Computed values

## wurtzite AlN, [11-20] axis strained uniaxially by +2.4%
DFT-PBE results
direction-averaged optical dielectric constant: 4.549
experimental value: unstrained AlN (P63mc): electronic permittivity = 4.6

## Mg2LiPd (Fm-3m, #225)
WC results
E_f: -0.46 eV atom⁻¹

## ZrVW (Imma, #74), under biaxial strain of -0.5% in the (001) plane
DFT-PBEsol results
density of states within about 0.2 eV of the Fermi energy: 1.105 states/eV per atom
E_strain: 0.581 meV/atom
avg. in-plane stress (+ = tension): -1.097 GPa

## cubic ZrN
PET-OMAD-S (machine-learned potential) results
ΔE (vs. P63/mmc phase): -38.16 meV/atom